Computed values

DFT (r2SCAN) gives Mn4Co5Zn (space group P4/mmm) an electronic DOS at the Fermi energy of 0.76 per eV per atom.